{"formula": "WMoTe4", "case": "ultrathin sheet, isotropic in-plane strain of -1.2%", "xc": "DFT-PBEsol", "EA [eV]": 3.63}
{"formula": "GeTe", "case": "ultrathin sheet", "xc": "DFT-PBEsol", "EA [eV]": 3.45}
{"formula": "ScBiSb2Se2Te4", "case": "ultrathin sheet, uniaxially strained by +1.5% along a shortest lattice vector", "xc": "DFT-PBE", "remark": "doubtful", "EA [eV]": 4.65}
{"formula": "BSb", "case": "ultrathin sheet", "xc": "DFT-r2SCAN", "EA [eV]": 4.21}